With one-shot HSE06 on r2SCAN+rVV10 orbitals and geometries, we obtain for a freestanding Al2O3 thin film with (-201) surfaces and 6 cation layers derived from the bulk θ structure (C2/m) (2×1 slab with H2O adsorbed on both sides, 4 per 41 Å² on each, indexed to a 11.8 × 2.9 × 5.6 Å cell) (remark: not checked against measurements; some molecules are loosely bound and turn easily; sensitive to the arrangement of H; the k-mesh can miss a band edge) an E_vac − E_VBM averaged over both surfaces of 7.83 eV, a depth of the conduction band minimum below the vacuum level, averaged over both faces of 1.32 eV and a calculated band gap (counting any surface states) of 6.52 eV.
With RPBE, we obtain for a single platinum adatom at an A-type step, with its square microfacet, on Ni(111) (remark: the same calculation in r2SCAN+rVV10 missed its lab check on metal adatoms) a ΔE_ads at the bottom of the step, from the free atom (negative for exothermic adsorption) of -5.027 eV.
With DD-r2SCAN, we obtain for a Nb dopant on a Mg site (Nb_Mg) in B1 magnesia (total magnetic moment 1 μB for q = +2 and 2 μB for q = +1) (remark: the carrier changes its orbital on the way; from an extrapolated curve; such barriers missed their lab check, and real ones can be far lower) a classical activation energy for electron capture at charge +2, from the CC diagram of 1.37 eV and a height of the crossing point above the initial-state minimum in the configuration coordinate diagram, hole capture at q = +1 of 1.90 eV.
With RPBE//rev-vdW-DF2, we obtain for the reaction Ir(cod)* + O* → Ir(cyclo[CCH2CH2CHCHCH2CH2CH])* + OH* on Ir(100) (cod: 1,5-cyclooctadiene) an activation energy relative to the separately adsorbed reactants of 1.21 eV.
With rev-vdW-DF2, we obtain for the reaction SiH3CH3* → SiH2CH3* + H* on Si-terminated tetragonal MoSi2(112) precovered with 12.1 O per nm² (1.24 nm² cell) (remark: this method missed its lab check on clean surfaces' barriers; the layer has a lower arrangement that the search missed; the surface itself rearranges; may include a further rebuilding of the surface) an ETS − E(gas-phase reactant) of 0.78 eV.
With ωB97M-V//ωB97X-D3(BJ), we obtain for the gas-phase dissociative ionization e⁻ + CoCp(PF3) → CoCp + PF3⁺ + 2 e⁻ (remark: not checked against measurements) a 0 K thermochemical limit for the reaction of 13.07 eV.
Calculations on W on Si's site in zinc-blende GeSi (F-43m) (ordered model, charge -1, 1 unpaired electron, no free-carrier scattering, 1e20 defects/cm³) with HSE06 (partly with r2SCAN force constants) + T-matrix and Boltzmann transport (remark: the same calculation in r2SCAN missed its lab check on dopants that give free carriers; leaves out scattering by the defect's spin or reorientation; from a small supercell, whose images affect the defect strongly; the real, disordered material conducts heat much less well; the force constants are rough) yield an average rate of phonon scattering by defects at 0.5 THz from bond-stiffness changes alone of 0.063 ns⁻¹, an average rate of phonon scattering by defects at 1 THz from bond-stiffness changes alone of 0.92 ns⁻¹, an average rate of phonon scattering by defects at 1.5 THz from bond-stiffness changes alone of 4.3 ns⁻¹, an average rate of phonon scattering by defects at 2 THz from bond-stiffness changes alone of 16 ns⁻¹, an average rate of phonon scattering by defects at 3 THz from bond-stiffness changes alone of 97 ns⁻¹ and an average rate of phonon scattering by defects at 4 THz from bond-stiffness changes alone of 45 ns⁻¹.
With PBEsol, we obtain for a single Ga atom adsorbed on Al(100) (remark: the same calculation in r2SCAN+rVV10 missed its lab check on barriers) a surface migration energy by the hopping mechanism, easiest direction of 0.508 eV and an E_exch, barrier for swapping with a top-layer atom of 0.296 eV.
Calculations on a W dopant on a Zn site (W_Zn) in ordered Mg0.5Zn0.5Se (P-4m2) (ordered phase of the alloy) with HSE06 yield a zero-phonon line energy E_ZPL for capture of an electron by the defect with charge +2 of 1.62 eV, a lattice reorganization energy λ (e⁻ capture, initial q = +2) of 0.43 eV, a ⟨ħω⟩ (e⁻ capture, initial q = +2) of 27 meV, a lower bound to the Huang-Rhys S factor for electron capture at a centre in charge state +2 of 15.7, a classical nonradiative multiphonon (NMP) barrier for electron capture in charge state +2 of 0.82 eV and a luminescence band maximum for radiative capture of an electron by the defect with charge +2 of 1.19 eV.
With HSE06, we obtain for the Mg-C pair (Mg_Hf–C_O) in ferroelectric orthorhombic hafnia (charge +1, spin 1/2, on the O site with 3 Hf at a mean 2.10 Å, about C1 symmetry, nucleus: O with 4 Hf at 2.09 to 2.29 Å, 2.59 Å from the atom with the most spin) (remark: the electron may be partly the host's own) a smallest-magnitude principal value of the ¹⁷O hyperfine tensor of -6.02 MHz, a ¹⁷O principal hyperfine coupling constant (middle by magnitude) of -6.10 MHz, a ¹⁷O HFC principal value Aii (greatest in magnitude) of -16.1 MHz and a core-polarisation term of the isotropic ¹⁷O HFCC of 2.21 MHz.
With harmonic transition-state theory on RPBE//rev-vdW-DF2, we obtain for the reaction AlH3(N(CH3)3)* → AlH2(N(CH3)3)* + H* on Al-terminated RuAl(100) precovered with 13.0 F per nm² (simulation cell of 1.07 nm² in the surface plane) (remark: the surface itself rearranges; the layer rearranges into a higher form than its reference, and a lower one may exist; no saddle, as the path falls straight to the products; may be too fast, as any rise to the separated fragments isn't counted) a log10 of the reactive sticking probability at 300 °C, assuming no blocking by the layer of -0.8.
With r2SCAN, we obtain for an O atom (bonded to 1 Ga and 2 Zn; 2.56 Å from the defect) at an O vacancy holding one H (charge +1; as H on metal; the missing O was bonded to 1 Ga and 3 Zn; nearest metals Ga at 1.7 Å, Zn at 2.2 Å, Zn at 2.3 Å, Zn at 2.6 Å and Zn at 3.4 Å) in non-crystalline Ga-Zn oxide of metal composition Ga:Zn = 1:2 (remark: such values missed their lab check; a learned potential made the glass) a ¹⁷O quadrupole coupling constant (C_Q) of 4.22 MHz and an asymmetry parameter η of the electric field gradient tensor of 0.62.
With optB88-vdW//rev-vdW-DF2, we obtain for F migration from adsorbed ZrF4 to adsorbed Al(N(CH3)2)2 to give Al(N(CH3)2)2F* + ZrF3* on Al-terminated D023-ZrAl3(110) (remark: the same calculation in rev-vdW-DF2 missed its lab check) an activation energy relative to the separately adsorbed reactants of 0.83 eV.
Calculations on the removal of one surface atom as GaF3(g) on GaN(10-10) from a bare start, with 6.1 N per nm² substituted, each by 3 F (lateral cell area of 0.99 nm²) with rev-vdW-DF2//r2SCAN+rVV10 (remark: not checked against measurements; a rebuilt layer, which a real surface needn't reach; an upper bound) yield a lowest removal energy found among the sites, with any ligands supplied by the surface of 1.72 eV.
Calculations on an N atom (bonded to 2 C and Si) of intact adsorbed SiH2(NEt2)2 on clean (111) surface of copper (adsorbed at a surface density of 0.67 × 10¹⁴ per cm²) with r2SCAN on r2SCAN+rVV10 geometries yield a ground-state partial charge on N from Bader analysis of -1.56 e, a q_Bader(N) with the core hole (hole charge included) of -1.34 e and a core-hole-induced increase in the adsorbate's Bader electron count (overestimates CT) of 0.53.
Calculations on Si-O bond cleavage in Si(OH)3-OH by HF in aqueous solution (microsolvated by 4 extra waters, 1 mol/L etchant, associative route) with LC-ωPBE-D3(BJ)/SMD//B3LYP-D4 (remark: this method missed its lab check; the change with temperature is unreliable) yield a decadic logarithm of the Eyring–Polanyi rate per bond in s⁻¹ at 80 °C with etchant at 1 mol dm⁻³ of 1.8.
With optB88-vdW//rev-vdW-DF2, we obtain for *BH3 → *BH2 + *H on Ru(0001) predosed with oxygen to 11.8 atoms nm⁻² (simulation cell of 1.02 nm² in the surface plane) (remark: not checked against measurements) a reaction energy for separately adsorbed reactants and products of -0.02 eV.
Calculations on Zr on Mo's site in amorphous Mo2C (mean over sites) with RPBE on r2SCAN geometries (remark: not checked against measurements; a learned potential made the glass) yield a ΔE_sub, reference: bulk Zr, bulk Mo of -0.37 eV.
With r2SCAN, we obtain for an In atom (neighbours O at 1.99, 2.15, 2.16 and 2.26 Å; H at 1.84 Å; nearest metal Ga at 3.01 Å; 1.84 Å from the defect) at an O vacancy holding one H (charge 0; as H on metal; the missing O was bonded to 2 In and 1 Zn; nearest metals In at 2.1 Å, Zn at 2.5 Å, In at 2.5 Å, Zn at 2.6 Å and Zn at 3.7 Å) in underdense amorphous InGaZnO4 of density 4.75 g/cm³ (remark: a learned potential made the glass; this form is never the stable one in HSE06) a s-orbital spin population in the atom's PAW sphere of 0.004 electrons, a p-orbital spin population in the atom's PAW sphere of 0.004 electrons and a nd↑ − nd↓ in the atom's PAW sphere of 0.002 electrons.
With RPBE on r2SCAN geometries, we obtain for Ag diffusion by exchange with a vacancy in rhodium aluminide (RhAl) (Pm-3m) (on the Al sublattice, in a pair with one Al vacancy) (remark: the same calculation in r2SCAN missed its lab check) an activation energy for diffusion with a frozen-in vacancy concentration of 2.40 eV.
With PBE0-D3(BJ)//ωB97X-D3(BJ), we obtain for gaseous Pt(N(CH3)2)F5 (remark: spin-contaminated; a species has a lower, rearranged form; strong spin-orbit coupling is left out) a triplet energy relative to the singlet state of 13.6 kJ/mol.
With RPBE at r2SCAN's lattice, we obtain for the vacancy-B pair (Va_Al–B_Al) in wurtzite aluminum nitride (charge -1, C1 symmetry, atom: the defect's B, with 4 N as neighbours) a highest single-atom vibrational wavenumber with all other atoms frozen of 682 cm⁻¹.
Calculations on N2 adsorbed on a (111) rhodium surface already carrying 1.9 acetylacetonate groups per square nanometer (1.57 nm² cell, acac: acetylacetonate) with rev-vdW-DF2 yield a net Bader charge of the adsorbate of -0.19 e, an adsorption-induced work function shift Δφ of 0.06 eV and a highest harmonic wavenumber of the adsorbate of 2146 cm⁻¹.
Calculations on an O atom (neighbours Ga at 1.86 Å (which has 4 O), Ga at 1.94 Å (4 O), Zn at 2.10 Å (4 O), Zn at 2.25 Å (5 O); 2.4 Å from the defect) at an O vacancy holding one H (charge +1; as H on metal; the missing O was bonded to 1 Ga and 2 Zn; nearest metals Zn at 2.0 Å, Ga at 2.1 Å, Zn at 2.3 Å, Ga at 2.9 Å and Ga at 3.2 Å) in non-crystalline Ga-Zn oxide of metal composition Ga:Zn = 1:1 with HSE06 ΔSCF on r2SCAN geometries (remark: not checked against measurements; a learned potential made the glass; without the cell's charged background, about 0.2 eV higher per unit of positive charge) yield a ΔEB(O 1s) with respect to the pristine-film O average of 0.23 eV.